Computed values

crystal, symmetry, system, functional, remark, result
amorphous SiO2 with 4.1 OH per nm², -, "reaction O-H* + O-AlMeCl* → (O)2AlCl* + CH4 (later ligand exchange; following O-H* + AlMe2Cl → O-AlMeCl* + CH4; the grafted Al is bonded to one O and one OH of the surface), 1.45 nm² cell", transition-state theory on ωB97M-V//r²SCAN+rVV10 with a CCSD(T) cluster correction, r2SCAN+rVV10 missed its lab check on barriers; one patch of a glass that a learned potential made, log10 of the rate constant of crossing the barrier in s⁻¹ (100 °C) -5.6; log10 of the rate constant of crossing the barrier in s⁻¹ (200 °C) -1.6; log10 of the rate constant of crossing the barrier in s⁻¹ (300 °C) 0.9; log10 of the rate constant of crossing the barrier in s⁻¹ (400 °C) 2.7
gas-phase dissociative electron attachment e⁻ + ZrF(NMe2) → Zr(NMe2) + F⁻, -, -, B2GP-PLYP-D3(BJ)//ωB97X-D3(BJ), not checked against measurements; a ground state's spin is unsure, thermochemical threshold energy at 0 K 3.32 eV
Al₇ScN₈, Cm, "Be(Sc), ordered phase of the alloy", HSE06 hybrid DFT, -, "distance from the Be atom to its nearest neighbour, N (charge 0) 1.70 Å; displacement of the Be atom from the lattice site (charge 0) 0.36 Å"
free pair of neutral scandium and strontium atoms, -, "lowest electronic state found, head-on collision, vs. center-of-mass energy", scalar-relativistic PBE0, not checked against measurements, distance of closest approach (at 1 eV) 2.449 Å; distance of closest approach (at 3 eV) 2.057 Å; distance of closest approach (at 10 eV) 1.693 Å; distance of closest approach (at 30 eV) 1.393 Å; distance of closest approach (at 100 eV) 1.076 Å; distance of closest approach (at 300 eV) 0.816 Å
Mo((CH3)3CNH2)((CH3)3CN)(NH2) adsorbed on Mo/N-terminated β-Mo2N(001), -, -, rev-vdW-DF2, -, shortest bond from adsorbate Mo to surface Mo 2.50 Å; shortest bond from adsorbate N to surface Mo 2.08 Å; longest C-C bond length within the adsorbate 1.54 Å; longest Mo-N bond length within the adsorbate 2.33 Å; longest C-N bond length within the adsorbate 1.51 Å
amorphous indium gallium zinc oxide with an atomic ratio of In:Ga:Zn = 2:1:1, -, "O atom (bonded to 1 In, 1 Ga and 1 Zn; 2.93 Å from the defect) at interstitial H (charge -1; as H on metal; nearest metals Ga at 1.8 Å, In at 2.0 Å, Zn at 2.5 Å, In at 3.1 Å and Ga at 3.2 Å)", HSE06 on r²SCAN geometries, "such values missed their lab check; a learned potential made the glass; usually not the lowest form at this charge; the sign means little, as η is near 1", quadrupole coupling C_Q of ¹⁷O 4.51 MHz
MAX-phase GaV₂C, -, -, r²SCAN + Boltzmann transport, this method missed its lab check, "electron mean free path at 295 K, as ρλ over the phonon-limited resistivity (along a) 5.67 nm; electron mean free path at 295 K, as ρλ over the phonon-limited resistivity (along c) 4.53 nm; current-weighted electron mean free path at 295 K (along a) 6.21 nm; current-weighted electron mean free path at 295 K (along c) 5.03 nm"
free pair of neutral barium and gold atoms, -, "lowest electronic state found, head-on collision, vs. center-of-mass energy", scalar-relativistic CCSD(T), not checked against measurements, distance of closest approach (at 1000 eV) 0.782 Å; distance of closest approach (at 3000 eV) 0.575 Å
β-Si3N4(0001) with 6.0 OH and 6.0 NH per nm², -, "reaction O-H* + Hf(NMe2)4 → O-Hf(NMe2)3* + HNMe2 (Hf(NMe2)4 = tetrakis(dimethylamido)hafnium) at a full inhibitor layer of (dimethylamino)trimethylsilane (bound by SiMe3(NMe2) + H* → SiC3H9* + C2H7N; 2.0 per nm²), 1.50 nm² cell", ωB97M-V//r²SCAN+rVV10, not checked against measurements; the slab has a lower form, reaction energy (from the separated reactants to the adsorbed products) -0.24 eV; reaction energy (from the separated reactants to the separated products) -0.26 eV
amorphous Al₂O₃ with 7.2 OH/nm², -, "reaction [C5H7O2]* + Mo(NtBu)2(NMe2)2 → NMe2* + [C5H7O2]Mo(NtBu)2(NMe2) (Mo(NtBu)2(NMe2)2 = bis(tert-butylimido)bis(dimethylamido)molybdenum) at a full inhibitor layer of acetylacetone (enol) (bound by Hacac + OH* → C5H7O2* + H2O; 3.6 per nm²), surface cell area 1.11 nm², p = 10 Pa", transition-state theory on HSE06-D3(BJ)//r²SCAN+rVV10, "not checked against measurements; a lower path may exist; crowded by its periodic images; from a constrained structure, not a true saddle; one patch of a glass that a learned potential made; the final products' energy is unknown; the slab has a lower form; with estimated vibrations", "log10 of the net rate per site in s⁻¹, ignoring competing reactions (150 °C) -74.4; log10 of the net rate per site in s⁻¹, ignoring competing reactions (250 °C) -61.3; log10 of the net rate per site in s⁻¹, ignoring competing reactions (350 °C) -52.3"
W(110) (bare) against a-Si₃N₄ terminated by NH₂ at 4.3 per nm² and NH at 4.3 per nm², -, "initial uptake of tetrakis(dimethylamido)hafnium after the inhibitor benzotriazole (100 Pa; a full layer wherever it stays), precursor pressure of 10 Pa", transition-state theory on r²SCAN+rVV10 (no better than guessing on published processes), "this method missed its lab check on sticking probabilities; first steps on ideal surfaces, not a film's selectivity; one patch of a glass that a learned potential made; the limits are for a further step that takes 1 s or no time; the slab has a lower form; this approach missed its lab check on selectivity; uptake on Si3N4 may be too low; uptake on W(110) may be too high", lower limit of log10 of the uptake rate on W(110) over that on Si3N4 (150 °C) 40.9; lower limit of log10 of the uptake rate on W(110) over that on Si3N4 (250 °C) 33.4; lower limit of log10 of the uptake rate on W(110) over that on Si3N4 (350 °C) 28.0; upper limit of log10 of the uptake rate on W(110) over that on Si3N4 (150 °C) 50.1; upper limit of log10 of the uptake rate on W(110) over that on Si3N4 (250 °C) 40.9; upper limit of log10 of the uptake rate on W(110) over that on Si3N4 (350 °C) 34.3
clean (0001) surface of ruthenium, -, "tetrakis(dimethylamido)hafnium adsorbed on a full inhibitor layer of butanethiol (bound by BuSH → C4H9S* + ½ H2; 5.7 per nm²), less one molecule per cell,, in-plane cell area 1.57 nm²", optB88-vdW//r²SCAN+rVV10, not checked against measurements, molecular adsorption energy (negative if bound) -0.93 eV
"absorbed moisture (a single H2O, molecular or as two -OH groups) in amorphous indium-gallium-zinc oxide with a metal atom ratio of 2:3:1", -, "charge 0, as two hydroxyls, with O bonded to Ga at 2.08 Å, In at 2.20 Å, In at 2.36 Å, and O bonded to In at 2.11 Å, In at 2.22 Å", r2SCAN meta-GGA, a learned potential made the glass, "highest harmonic wavenumber of the defect's atoms, with the host held 3439 cm-1; mean Bader charge of that O -1.27 e"
m-HfO₂, -, "P(Hf), charge state +1, C1 symmetry", r2SCAN meta-GGA, -, mean distance from P to 4 O neighbours (for the defect's P) 1.562 Å; net spin moment 0 μB
transition state of the gas-phase ligand exchange TiF4 + SiH3N(CH3)2 → Ti(N(CH3)2)F3 + SiH3F, -, singlet reaction channel, ωB97X-D3(BJ), -, magnitude of the imaginary frequency 107 cm-1; total Hirshfeld charge on the first reactant's atoms -0.14 e
4H-SiC, -, "P(Si), 4H polytype, charge +1, on the Si site with 4 C at 1.88 to 1.89 Å, atom: Si with 4 C at 1.87 to 1.92 Å, 3.1 Å from the defect", PBEsol ΔSCF on r²SCAN geometries, such values missed their lab check; the frozen core may make Si's shifts 10 to 20% too large, core-level Si 2p binding-energy shift (relative to the same site in the perfect crystal) 0.48 eV; core-level Si 2p binding-energy shift (relative to the mean over Si's sites in the perfect crystal) 0.46 eV